We ran SCAN+rVV10 on O3 Ru1 Sr1 [P2_1/m] and found that its hole effective mass (harmonic mean over directions) is 0.937 m_e.

When GeBiTe3 [R-3] is calculated with r2SCAN+D3(BJ), the hole effective mass (harmonic mean over directions) is 0.503 m_e.

When Lu1 Sc1 Se4 Tl2 [P2/m] is calculated with TASK, the hole effective mass (harmonic mean over directions) is 0.290 m_e.

We ran SCAN on Se2 Te4 W3 [P3m1] (-1.6% strain applied along the [1-100] axis) and found that its hole effective mass (harmonic mean over directions) is 0.620 m_e.

When RbMnSb [P4/nmm] is calculated with SCAN (remark: doubtful), the hole effective mass (harmonic mean over directions) is 0.564 m_e.

We ran r2SCAN+D3(BJ) on C2H7N3Se2 [P-1] (remark: doubtful) and found that its hole effective mass (harmonic mean over directions) is 2.763 m_e.

When Pb2CdZnSe4 [Pm] is calculated with BLYP, the hole effective mass (harmonic mean over directions) is 0.640 m_e.

When AlSiTaO6 [P42nm] is calculated with r²SCAN, the hole effective mass (harmonic mean over directions) is 1.694 m_e.